Simulation summary

Task: estimate the PBEsol+DMFT result for PdNi$_2$InSb (P3m1) ((0001)-plane biaxial strain: +3%, cell clamped out of plane).
Answer: largest paramagnetic-state d-shell local moment at long times 0.117 μ_B, max. instantaneous d moment 0.996 μ_B and mass enhancement factor 1.360

Task: estimate the GGA-PBEsol result for TiPt$_2$Al$_4$ (R$\bar{3}$m) (-0.75% equibiaxial strain in (11$\bar{2}$0)).
Answer: V/N 15.5 Å³ per atom

Task: estimate the MACE-MPA-0 (machine-learned potential) result for Fe$_3$Pt$_2$Ni$_5$ (P3m1).
Answer: c$_{44}$ 53.23 GPa, Poisson's ratio (Hill) 0.346, polycrystalline longitudinal sound velocity 4.989 km/s, isotropic aggregate V$_S$ 2.421 km/s and Debye temperature derived from elastic moduli 347.9 K

Task: estimate the SevenNet-0 (machine-learned potential) result for ordered InAs$_{0.875}$Sb$_{0.125}$ (P$\bar{4}$m2) (+1.2% equibiaxial strain in (001)).
Answer: E(ε) − E(0) 1.429 meV atom⁻¹ and mean in-plane normal stress in the tension-positive convention 0.617 GPa

Task: estimate the r²SCAN result for BaSrLaTaO6 (Cm) (-1.5% uniaxial strain along [001]) (remark: doubtful).
Answer: harmonic mean of the directional hole effective masses 3.404 m_e

Q: What does MACE-MPA-0 (machine-learned potential) give for Ag$_2$AuCu$_5$ (Imma)?
A: The V/N is 14.3 Å³ per atom.

Task: estimate the HSE result for CuAl$_2$S$_3$I (Cm).
Answer: formation enthalpy -0.98 eV per atom

Task: estimate the GGA-PBEsol result for Sr$_2$CaZr$_3$O$_9$ (Pm).
Answer: V/N 13.4 Å³ per atom